{"formula": "tetragonal CaNiCoF6(001) surface", "sg": "P4_2nm, tetragonal", "case": "2 F termination above Co, from the bulk band edges", "xc": "DFT-HSE06", "E_vac − E_CBM [eV]": 1.62}
{"formula": "monoclinic La2O2(O2)", "sg": "C2/m, monoclinic", "case": "(201) surface, O termination above La, from the bulk band edges", "xc": "DFT-r2SCAN", "E_vac − E_CBM [eV]": 0.98}
{"formula": "orthorhombic BaAu2GeSe4(001) surface", "sg": "I222, orthorhombic", "case": "AuSe2 termination above BaGe, from the bulk band edges", "xc": "r2SCAN+rVV10", "E_vac − E_CBM [eV]": 4.30}
{"formula": "orthorhombic Li2CuO2(101) surface", "sg": "Immm, orthorhombic", "case": "Cu termination above Li, from the bulk band edges", "xc": "DFT-r2SCAN", "E_vac − E_CBM [eV]": 3.39}
{"formula": "tetragonal AlVSbO6(100) surface", "sg": "P4_2nm, tetragonal", "case": "3 O termination above AlVSb, from the bulk band edges", "xc": "r2SCAN+U", "E_vac − E_CBM [eV]": 6.00}
{"formula": "orthorhombic YAlO3(010) surface", "sg": "Cmcm, orthorhombic", "case": "2 Al termination above 2 O, from the bulk band edges", "xc": "DFT-HSE06", "E_vac − E_CBM [eV]": 1.81}
{"formula": "monoclinic Be2Sn2As3P(11-1) surface", "sg": "C2, monoclinic", "case": "As termination above Sn, from the bulk band edges", "xc": "DFT-HSE06", "E_vac − E_CBM [eV]": 4.00}
{"formula": "monoclinic LiCrP2O7(100) surface", "sg": "P2_1, monoclinic", "case": "O termination above O, from the bulk band edges", "xc": "r2SCAN+U", "E_vac − E_CBM [eV]": 4.96}
{"formula": "orthorhombic Gd2Ti2O7(110) surface", "sg": "Cmc2_1, orthorhombic", "case": "O termination above Ti, from the bulk band edges", "xc": "DFT-r2SCAN", "E_vac − E_CBM [eV]": 3.11}
{"formula": "Ca5Sb2As2", "sg": "Cmce", "case": "(100) surface, ending in As over 2 Ca, from the bulk band edges", "xc": "DFT-HSE06", "E_vac − E_CBM [eV]": 3.86}
{"formula": "Gd3BiO7", "sg": "P-1", "case": "(001) surface, ending in half a plane of Bi over 2 O, from the bulk band edges", "xc": "DFT-r2SCAN", "E_vac − E_CBM [eV]": 3.53}
{"formula": "BaPb2(CO3)2F2", "sg": "R-3m", "case": "(0001) surface, ending in Pb over CO3, from the bulk band edges", "xc": "DFT-HSE06", "E_vac − E_CBM [eV]": 0.52}
{"formula": "vacancy-ordered double perovskite Cs2TeBr6(110) surface", "case": "a half layer of Br termination above Cs2TeBr2, from the bulk band edges", "xc": "r2SCAN+rVV10", "E_vac − E_CBM [eV]": 4.38}
{"formula": "tetragonal Tl3BiCl6(101) surface", "sg": "P4_2/m, tetragonal", "case": "a half layer of Tl termination above Cl and Tl, from the bulk band edges", "xc": "DFT-HSE06", "E_vac − E_CBM [eV]": 3.19}
{"formula": "double perovskite Ca2CrSbO6(10-1) surface", "case": "2 O termination above O, from the bulk band edges", "xc": "r2SCAN+U", "E_vac − E_CBM [eV]": 3.25}
{"formula": "rhombohedral CoRuF6(01-12) surface", "sg": "R-3, rhombohedral", "case": "a half layer of F termination above 2 F, CoRu, 2 F, 2 F and 2 F, from the bulk band edges", "xc": "DFT-HSE06", "E_vac − E_CBM [eV]": 6.27}
{"formula": "tetragonal Mg2HgCdSe4(110) surface", "sg": "I-42m, tetragonal", "case": "HgCdSe2 termination above Mg2Se2, from the bulk band edges", "xc": "DFT-HSE06", "E_vac − E_CBM [eV]": 4.65}
{"formula": "Gd6IrO12", "sg": "R-3", "case": "(0001) surface, ending in 3 O over 3 O and 3 Gd, from the bulk band edges", "xc": "DFT-r2SCAN", "E_vac − E_CBM [eV]": 4.87}
{"formula": "trigonal CaMg2N2(10-12) surface", "sg": "P-3m1, trigonal", "case": "a half layer of Ca termination above Mg, from the bulk band edges", "xc": "DFT-HSE06", "E_vac − E_CBM [eV]": -0.29}
{"formula": "orthorhombic AgAlTeS(110) surface", "sg": "I2_12_12_1, orthorhombic", "case": "S termination above AgAl, from the bulk band edges", "xc": "r2SCAN+rVV10", "E_vac − E_CBM [eV]": 4.24}
{"formula": "Ba2CoSi2O7", "sg": "C2/c", "case": "(110) surface, ending in O over O and Si, from the bulk band edges", "xc": "DFT-HSE06", "E_vac − E_CBM [eV]": 1.06}
{"formula": "monoclinic Au3F8(10-1) surface", "sg": "P2_1/c, monoclinic", "case": "F termination above AuF2, F and Au, from the bulk band edges", "xc": "DFT-HSE06", "E_vac − E_CBM [eV]": 6.65}
{"formula": "SrMgF4", "sg": "Cmcm", "case": "(100) surface, ending in SrMgF4 over SrMgF4, from the bulk band edges", "xc": "DFT-HSE06", "E_vac − E_CBM [eV]": -0.07}
{"formula": "Ba2CaTe3", "sg": "P-3m1", "case": "(10-10) surface, ending in BaTe over CaTe, from the bulk band edges", "xc": "DFT-HSE06", "E_vac − E_CBM [eV]": 3.07}